Calculated properties

| formula | space group | theory | result |
|---|---|---|---|
| Ru7IrO16 | Immm | r²SCAN | bulk modulus B 265 GPa |
| Ba1 Ge1 P2 | P41212 | HSE | theoretical Eg^dir 1.55 eV |
| Cs1 Se6 Ta3 | P-62m | r²SCAN | modulus of rigidity (G) 18 GPa; tensile modulus 45 GPa |
| Ca1 Cu2 La1 Si3 Sr1 Zn1 | Ama2 | r²SCAN | average formation energy E_f for a vacancy set 2.01 eV |
| In14 Li1 O24 Ru1 | P-1 | r²SCAN | modulus of rigidity (G) 59 GPa; tensile modulus 156 GPa |
| Ge1 Nb1 Ru2 | I4/mmm | r2SCAN-L | magnetization M 0.00 Bohr magnetons per atom |
| ordered Mg0.5Zn0.5Te | P-4m2 | r2SCAN+rVV10 | theoretical band-gap energy 2.11 eV |
| O8 Pb3 Sn1 | Immm | HSE | theoretical band-gap energy 0.49 eV |
| magnesium selenide | P63/mmc | r²SCAN | shallow-donor binding energy in the hydrogenic effective-mass approximation 42.5 meV; donor Bohr radius 13.8 Å; static permittivity εs in the screened Coulomb potential of a point charge 12.4 |
| ordered Sn0.125Si0.875 | P63mc | HSE | theoretical band-gap energy 0.54 eV |
| B2 Mo1 O6 | Pnma | r²SCAN | magnetization M 0.00 Bohr magnetons per atom |
| Cd1 Cu5 O12 V2 | Pn-3 | r²SCAN | atomic volume 9.6 Å^3/atom |